tetragonal Nb₅GaSb₂ (space group #140)
functional: r2SCAN
magnetic moment: 0.00 Bohr magnetons per atom